DFT results

r2SCAN on r2SCAN+rVV10 geometries gives an F atom (bonded to C; one of 2 alike) of intact adsorbed CF3 on bare (001) surface of C54-TiSi2 (at a coverage of 0.64/nm²) (remark: the thin slab distorts; the surface is metastable, as it has a lower form) a ground-state Bader charge of F of -0.68 e, a final-state partial charge on F from Bader analysis, including the charge of the core hole of 0.02 e, a Bader electron gain ΔN of the adsorbate in response to core ionization (overestimates the transferred charge) of 0.37 and a highest minus lowest initial-state F 1s core-level shift (CLS) among like atoms of 0.08 eV. r2SCAN on r2SCAN+rVV10 geometries predicts that an F atom (bonded to C; one of 6 alike) of intact adsorbed octafluorocyclobutane on bare monoclinic ZrO2(-111) (coverage 0.75 per nm²) has a ground-state Bader charge of F of -0.65 e, a final-state partial charge on F from Bader analysis, including the charge of the core hole of 0.08 e, a Bader electron gain ΔN of the adsorbate in response to core ionization (overestimates the transferred charge) of 0.07 and a highest minus lowest initial-state F 1s core-level shift (CLS) among like atoms of 0.24 eV. r2SCAN on r2SCAN+rVV10 geometries gives an F atom (bonded to Ta; accepting an H bond from O; one of 3 alike) of intact adsorbed TaF5 on hydroxylated m-HfO2(-111) slab with 2.3 singly coordinated and 2.3 bridge-bonded OH groups per nm² of surface (at a coverage of 0.76/nm²) (remark: partly dissociated, with a bond stretched by over 18%; a bond of the surface opens) a ground-state Bader charge of F of -0.67 e, a final-state partial charge on F from Bader analysis, including the charge of the core hole of 0.04 e, a Bader electron gain ΔN of the adsorbate in response to core ionization (overestimates the transferred charge) of 0.24 and a highest minus lowest initial-state F 1s core-level shift (CLS) among like atoms of 0.06 eV. r2SCAN on r2SCAN+rVV10 geometries predicts that an F atom (in F2Si; bonded to Si; one of 2 alike) of reacted SiF2 (turned into CH3F2Si (with CH3 from the slab, on Si)) on α-cristobalite SiO2(101) with 2.4 OSiMe3 and 2.4 OH per nm² (coverage 0.61 per nm²) (remark: one of several forms of this termination; other products may be lower) has a ground-state Bader charge of F of -0.85 e, a final-state partial charge on F from Bader analysis, including the charge of the core hole of -0.02 e, a Bader electron gain ΔN of the adsorbate in response to core ionization (overestimates the transferred charge) of 0.47 and a highest minus lowest initial-state F 1s core-level shift (CLS) among like atoms of 0.21 eV. r²SCAN predicts that a F–B defect pair (F_i–B_C) in 4H-carborundum (4H polytype, charge +2, on the C site with 4 Si at 1.89 Å, atom: F with 1 B at 1.41 Å and 1 Si at 1.85 Å, part of the defect) has a ground-state Bader charge of F of -0.97 e. r2SCAN on r2SCAN+rVV10 geometries gives an F atom (bonded to Al of the surface) of reacted WF6 (split into F5W (on Al and O) and F (on Al)) on bare a-Al2O3 (at a coverage of 0.90/nm²) (remark: one small patch, and a learned potential made the glass; other products may be lower) a ground-state Bader charge of F of -0.86 e, a final-state partial charge on F from Bader analysis, including the charge of the core hole of -0.03 e and a Bader electron gain ΔN of the adsorbate in response to core ionization (overestimates the transferred charge) of 0.06. r2SCAN on r2SCAN+rVV10 geometries gives an F atom (in F3S, which has no bond to the surface; bonded to S; F-S 1.58 Å; one of 2 alike) of reacted SF6 (split into F3S (with no bond to the surface), 2 × F (on In) and F (on P)) on pristine InP (110) facet (at a coverage of 0.68/nm²) (remark: other products may be lower) a ground-state Bader charge of F of -0.66 e. r2SCAN on r2SCAN+rVV10 geometries predicts that an F atom (in F6Mo; bonded to Mo; accepting an H bond from O; one of 4 alike) of reacted MoF6 (turned into F6MoO (with O from the slab, on Ga)) on GaN(0001), with OH on three in four of the top Ga atoms and H2O on the rest (coverage 0.95 per nm²) (remark: the slab has an unscreened polarization field; the surface is metastable, as it has a lower form; other products may be lower) has a ground-state Bader charge of F of -0.61 e, a final-state partial charge on F from Bader analysis, including the charge of the core hole of 0.03 e, a Bader electron gain ΔN of the adsorbate in response to core ionization (overestimates the transferred charge) of 0.24 and a highest minus lowest initial-state F 1s core-level shift (CLS) among like atoms of 0.31 eV. r2SCAN on r2SCAN+rVV10 geometries gives an F atom (bonded to C; one of 3 alike) of intact adsorbed CF3I on clean Cu(111) surface (at a coverage of 1.14/nm²) a ground-state Bader charge of F of -0.65 e. r2SCAN on r2SCAN+rVV10 geometries predicts that an F atom (bonded to C; one of 6 alike) of intact adsorbed hexafluoroacetylacetone (enol) on clean Pt(111) surface (at a coverage of 0.94/nm²) has a ground-state Bader charge of F of -0.67 e, a final-state partial charge on F from Bader analysis, including the charge of the core hole of 0.05 e, a Bader electron gain ΔN of the adsorbate in response to core ionization (overestimates the transferred charge) of 0.49 and a highest minus lowest initial-state F 1s core-level shift (CLS) among like atoms of 0.52 eV. r2SCAN on r2SCAN+rVV10 geometries gives an F atom (bonded to Cl, and to Ti of the surface) of intact adsorbed ClF3 on hydroxylated anatase TiO2(001), with 4.7 terminal OH per nm² (coverage 0.78 per nm²) (remark: the real surface's full reconstruction is left out; partly dissociated, with a bond stretched by over 18%) a ground-state Bader charge of F of -0.47 e. r2SCAN on r2SCAN+rVV10 geometries predicts that a surface F atom (bonded to Si, and to Ta of the adsorbate; 0.1 Å above the adsorbate-free surface's top heavy atom) beside intact adsorbed TaCl5 on (2×1)-reconstructed Si(100) surface with each dimer atom capped by one F (at a coverage of 0.85/nm²) has a ground-state Bader charge of F of -0.87 e and a final-state partial charge on F from Bader analysis, including the charge of the core hole of -0.11 e. r²SCAN predicts that F migration by the interstitial mechanism in Mo2C (Pbcn) (at the highest saddle for diffusion in three dimensions, F next to 4 Mo and 3 C) has a net Bader charge of fluorine of -0.78 e and a QTAIM atomic basin volume of F of 7.6 Å³. r²SCAN predicts that an added F atom (bonded to 2 Ti at 2.16 to 2.23 Å and 2 Hf at 2.35 to 2.37 Å; 1.4 Å outside the electrode's outer plane that the polarization points away from) at F on O's site (1.4 Å outside the electrode's outer plane that the polarization points away from) in a stack of orthorhombic Hf0.5Zr0.5O2 thin film between (111)-oriented TiN electrodes (remark: one small model of the interface; atoms move off their sites; the stack's own moments are left out) has a ground-state Bader charge of F of -0.86 e. r2SCAN on r2SCAN+rVV10 geometries predicts that an F atom (in F4Ta; bonded to Ta, and to Si of the surface) of reacted TaF5 (split into F4Ta (on Si) and F (on Si)) on pristine (010) facet of Pnma NiSi (smallest lattice constant b) (at a coverage of 0.89/nm²) (remark: the thin slab distorts; the surface is metastable, as it has a lower form; other products may be lower) has a ground-state Bader charge of F of -0.86 e, a final-state partial charge on F from Bader analysis, including the charge of the core hole of -0.12 e and a Bader electron gain ΔN of the adsorbate in response to core ionization (overestimates the transferred charge) of 0.52.